Calculated properties

HfPtNiZn (F-43m), neutral Pt vacancy, 32-atom cell / r2SCAN+SOC / density of states within about 0.4 eV of the Fermi level: 0.558 states/eV per atom
monoclinic Zn₂HgSSe₂ (No. 8), substitutional I impurity at the Se site (next to 2 Hg and 2 Zn), 1 in 12 / HSE06 / calculated widest gap near the Fermi level: 1.318 eV / calculated gap between filled and empty levels: 0.000 eV
ErAgSi (P-62m), (10-10) surface, 6.0 Å film / GGA-PBEsol / net magnetic moment: 0.9 μB per atom
orthorhombic AlMn₄Ge (No. 26) / r²SCAN / lattice constant a: 3.933 Å / lattice constant b: 7.946 Å / lattice constant c: 5.339 Å
rhombohedral CuCo(112̄0) slab (No. 166), 5.0 Å film / r²SCAN / density of states within about 0.2 eV of the Fermi level: 0.628 states/eV per atom / largest spin moment on one atom: 2.093 μB
MgCd3ZnTe5 (R3m) / r²SCAN / volume: 34 Å³ per atom
hexagonal ordered WSe₁.₅Te₀.₅ (No. 187), neutral vacant W site (site 3 of 3), 36-atom cell / TM (remark: doubtful: the moment doesn't fit the electron count, so bands are partly filled on this k-mesh) / net spin moment of the cell: 1.208 μB / largest spin moment on one atom: 0.107 μB
orthorhombic PdNb₆Ta₅(001) slab (No. 71), 13.7 Å film / GGA-PBEsol / work function: 4.7 eV
RhNbSe2Te2 (Pm), sheet, 2 layers / rev-vdW-DF2 / calculated band gap: 0.0 eV
tetragonal CsIF(110) slab (No. 139), 9.3 Å film / HSE12 / calculated smallest direct gap: 3.727 eV
La2Ir2Al2Ga (C2/m) / vdW-DF3-opt1 / formation energy: -0.8 eV per atom
TiRu6Si5 (C2/m), neutral Si vacancy (site 3 of 3), 36-atom cell / HSE06 / density of states within about 0.4 eV of the Fermi level: 0.152 states/eV per atom
La4Y6Pd3Pt (P1) / PET-OMat-S (machine-learned potential) / shear modulus (Hill average): 21.61 GPa / Young's modulus (Hill average): 55.83 GPa / highest zone-centre vibration of the computed cell: 157.1 cm⁻¹ / energy of mixing from La2Y3Pt2 and La2Y3Pd2 in the C2/m structure: -0.718 meV/atom / Poisson's ratio (Hill average): 0.292 / longitudinal speed of sound in a polycrystal: 3.318 km/s
monoclinic AlNi₂Si₂Ge (No. 4) / r²SCAN / formation energy: -0.4 eV per atom
monoclinic Zn₂Cd₄Se₅Te (No. 8), neutral vacant Zn site (next to 2 Se and 2 Te), 36-atom cell, from the pure elements / AM05 (remark: doubtful: it includes the strain energy of another functional's geometry) / formation energy: 2.5 eV
NbW5Mo2 (I4/mmm), neutral Nb-on-Mo antisite, 32-atom cell / HISS / density of states within about 0.4 eV of the Fermi level: 0.304 states/eV per atom